Computed values

We ran r2SCAN+rVV10 on the etch step (*O)3Si(CH3) + HF(g) + H2O(g) → (*O)3SiF + CH4(g) + H2O(g) (HF replacing CH3, with H2O as the proton's relay) on amorphous SiO₂ slab with 4.1 Si-bound CH₃ groups per nm² of surface (at the Si that starts bonded to O at 1.61, O at 1.64, O at 1.66 and C at 1.84 Å, whose 1.84 Å bond breaks, 1.45 nm² cell) (remark: not checked against measurements; may include the release of crowding strain; one patch of a glass that a learned potential made; one site of one small amorphous model) and found that its relative energy of the separated products (separated reactants = 0) is -1.71 eV, its energy of reaction from infinitely separated reactants to surface-bound products prior to desorption is -2.19 eV and its E_des (both gaseous products together) is 0.48 eV.
When the reaction HfCpCl3 → Hf(C5H5)Cl2* + Cl* (HfCpCl3 = trichloro(cyclopentadienyl)hafnium) at a full inhibitor layer of butanethiol (bound by BuSH → C4H9S* + ½ H2; 6.1 per nm²), less one molecule per cell, on bare (111) face of copper (1.48 nm² cell) is calculated with rev-vdW-DF2//r2SCAN+rVV10 (remark: not checked against measurements; a product has no bond to the surface, and might desorb), the ΔE_r for forming the adsorbed products from the non-interacting reactants is 1.08 eV.